At the HSE06+D3(BJ) level, a F_C center in a sheet of carbon (1 of 32 replaced) shows a calculated gap between filled and empty levels of 0.000 eV. At the r2SCAN+D3(BJ) level, a Sb_S center (next to 2 Nb and 1 W) in NbWS2Se2 (space group #8) (1 of 12 replaced) (remark: doubtful: it includes the strain energy of another functional's geometry) shows a substitution energy of 2.75 eV. Measurements on Ni (Fm-3m) find a mean surface energy of 2.3 J/m². At the GGA-PBE level, the (111) surface of Ni (space group Fm-3m) (4.0 Å film) (remark: doubtful: it includes the strain energy of another functional's geometry) shows a surface energy of 1.90 J/m². According to HSE, Hf4TiSnS12 (space group #2) has a calculated smallest direct gap of 1.288 eV. According to PBE+D4, a free-standing 2D crystal of Bi2Sb2Se3S3 (space group #8) (2-layer slab) (remark: doubtful) has an ionization energy of 5.74 eV. According to GGA-PBEsol, an Al_Ge center in a sheet of germanium(II) selenide (dopant: Al, 12.5%) (remark: doubtful) has a net spin moment of the cell of 0.108 μB and a largest spin moment on one atom of 0.014 μB. According to PBE0@PBE, a (001)-oriented surface of GeSi2 (space group #12) (H-passivated thin film, t = 10.0 Å) has a calculated band gap of 2.58 eV. At the GGA-PBE level, a Si_N center (next to 3 Al and 1 Ga) in Ga7AlN2P6 (space group #8) (1 of 6 replaced) (remark: doubtful: the moment doesn't fit the electron count, so bands are partly filled on this k-mesh) shows a net spin moment of the cell of 0.875 μB and a largest spin moment on one atom of 0.133 μB.